First-principles data

Compound & Symmetry & Case & Functional & Remark & Result \\
\hline
zinc-blende AlAs & - & silicon-vacancy pair (Si_Al–V_As) & r²SCAN & Si_Al–v_As can rearrange into a lower defect & (+2/0) transition level above the valence band 0.70 eV; (0/−1) acceptor level above the valence band 1.34 eV \\
molybdenite (MoS2) & P63/mmc, No. 194 & substitutional platinum impurity at the molybdenum site, at the allowed chemical potentials that minimize its formation energy & r2SCAN+rVV10 with HSE06 band edges & - & energy of defect formation with the Fermi level at the gap centre 3.36 eV \\
beta-Ga2O3 & C2/m & C on O's site next to Zn on Ga's site & r²SCAN & - & binding energy E_b (positive = bound) for (C_O-Zn_Ga) (q = +3) from C_O (q = +4) + Zn_Ga (q = -1) 2.35 eV; binding energy E_b (positive = bound) for (C_O-Zn_Ga) (q = 0) from C_O (q = +1) + Zn_Ga (q = -1) 0.80 eV; binding energy E_b (positive = bound) for (C_O-Zn_Ga) (q = -1) from C_O (q = 0) + Zn_Ga (q = -1) -0.32 eV; binding energy E_b (positive = bound) for (C_O-Zn_Ga) (q = -2) from C_O (q = -1) + Zn_Ga (q = -1) -0.76 eV \\
RbTmP4O12 & P21/c, No. 14 & rubidium vacancy & r2SCAN with HSE06 band edges & further charges may be stable & FWHM at 300 K of the luminescence from electron capture by a centre of charge 0 0.89 eV \\
Rb2Bi2(SeO3)3F2 & Cm, No. 8 & substitutional barium impurity at the rubidium site, 2a site, fractional coordinates 0.42, 0, 0.34, growth limit where the defect forms most readily & r2SCAN with HSE06 band edges & further charges may be stable & defect formation energy at the valence band maximum (q = +1) -1.86 eV \\
Dy2Be2GeO7 & P-421m & (100) surface, ending in O over Dy, from the bulk band edges & HSE06 & 4f levels left out & ionization energy 7.3 eV \\
BaTi0.905Zr0.095O3 & Pm-3m, No. 221 & randomly mixed alloy & r²SCAN & The cell didn't keep the structure that is given, since the atoms of one kind of site moved 0.13 Å together, so its values are those of a distorted form & cell volume per atom 13 A^3/atom \\
zinc-blende ZnS & F-43m & S on Zn's site & r2SCAN with HSE06 band edges & - & zero-phonon line energy E_ZPL for capture of a hole by the defect with charge -1 1.98 eV; Franck–Condon relaxation energy on hole trapping by the -1 charge state 1.07 eV; mean phonon energy E_ph for capture of a hole by the -1 charge state 11 meV; HR factor S, lower limit (h⁺ capture, charge state -1) 100.7; classical barrier ΔE_b for non-radiative hole capture in the -1 charge state 0.20 eV; vertical emission energy for radiative hole capture by the -1 state 0.92 eV \\